DFT results

rhombohedral MnNi$_{7}$ [R$\bar{3}$m, No. 166], using the MnPd$_{7}$ cell parameters; r²SCAN; electronic density of states near the Fermi level (within about 0.4 eV) 1.011 states/eV per atom; degree of spin polarisation around E$_{F}$ -64.25 %; maximum atom-resolved spin moment 4.476 μB
tetragonal AgBiMn [P4/nmm, No. 129]; LDA; magnetic moment 0.00 μ_B/atom
triclinic F$_{6}$FeGe$_{2}$ [P$\bar{1}$, No. 2], biaxial ε$_{∥}$ = -3%, (001) plane; vdW-DF-C09; maximum atom-resolved spin moment 3.646 μB
tetragonal Ga$_{2}$In$_{2}$La$_{2}$O [I4/mmm, No. 139]; MACE-MPA-0 (machine-learned potential); B$_{0}$ 37 GPa
cubic CrCu$_{3}$ [Pm$\bar{3}$m, No. 221], using the CrIr$_{3}$ cell parameters; LAK; magnetic moment 1.11 μ_B/atom
rhombohedral HgS$_{5}$Sn$_{4}$ [R$\bar{3}$m, No. 166]; vdW-DF (remark: doubtful: the gap is so narrow that the bands may be crossed or inverted); calculated band gap E$_{g}$ 0.11 eV
tetragonal F$_{2}$Na$_{4}$SrTe$_{2}$ [P4/mmm, No. 123], at 1 gigapascals; r²SCAN+D3(BJ); V/N 27.2 Å³/atom
monoclinic C$_{7}$H$_{5}$BrS$_{2}$ [P2$_{1}$, No. 4]; r²SCAN+D3(BJ) (remark: doubtful); conduction-band effective mass 3.40 m0